[DFT-PBEsol] O7ScSi2Y (C2): average Sc-site bond length (6 nearest neighbors) = 2.114 Å